DFT results

wurtzite zinc selenide, (11-20) slab, 7.9 Å slab | PBE | electron affinity: 3.6 eV; vs experimental value: ZnSe (F-43m): electron affinity = 4.1 eV
In2TeSe [R3m], sheet, 2 layers | r2SCAN+D3(BJ) (remark: doubtful) | electron affinity: 4.1 eV
ZnCd$_2$S$_3$ [C2, monoclinic], (100) slab, 18.0 Å slab | revPBE | electron affinity: 4.2 eV
WSTe [P63mc], sheet, 1 layer | PBE+D3(BJ) (remark: doubtful) | electron affinity: 3.0 eV
cadmoselite (cadmium selenide), (10-10) slab, 7.4 Å slab | PBEsol+D3(BJ) | electron affinity: 4.4 eV; vs experimental value: CdSe (wurtzite, P63mc): electron affinity = 4.95 eV (300 K)
VNbO$_5$ [Cm, monoclinic], (010) slab, 9.2 Å slab | r2SCAN | electron affinity: 4.9 eV
Bi3SbS2Te4 [Cm], (010) surface, 4.2 Å film | LDA | electron affinity: 3.8 eV
BiCaS$_2$F, freestanding sheet | r2SCAN | electron affinity: 4.1 eV